We ran HSE on a beryllium-on-tin substitution (Be_Sn) in tin disulfide (I41/amd, no. 141) (1/8 substitution) (remark: doubtful: it includes the strain energy of another functional's geometry) and found that its substitution energy is 2.0 eV.
We ran r2SCAN+SOC on a niobium-on-zirconium substitution (Nb_Zr) in Al3 Pd1 Zr2 (R-3m, no. 166) (1/8 substitution) and found that its substitution energy is 0.5 eV.
We ran LDA on an aluminum-on-gallium substitution (Al_Ga) (site 1 of 2) in As3 Ga1 In2 (R3, no. 146) (1/4 substitution) (remark: doubtful: it includes the strain energy of another functional's geometry) and found that its substitution energy is -0.4 eV.
When a tin-on-aluminum substitution (Sn_Al) (site 4 of 5) in Ag1 Al7 Ca2 (C222, no. 21) (1/21 substitution) is calculated with GGA-PBEsol, the substitution energy is 0.0 eV.
We ran GGA-PBEsol on a lithium-on-silver substitution (Li_Ag) in Ag4 Au4 Pd1 (I4/mmm, no. 139) (1/12 substitution) and found that its substitution energy is -1.0 eV.
When Y substituting for Nb (site 2 of 2) in NbSe2 (P63/mmc) (1 in 12) is calculated with rVV10, the substitution energy is -0.7 eV.
We ran MACE-MPA-0 (machine-learned potential) on a germanium-on-antimony substitution (Ge_Sb) in C2 P1 Sb1 Ti4 (P-6m2, no. 187) (1/4 substitution) and found that its substitution energy is -0.5 eV.
When an yttrium-on-barium substitution (Y_Ba) in rhombohedral barium bismuthate (R-3, no. 148) (1/6 substitution) is calculated with GGA-PBEsol, the substitution energy is -1.5 eV.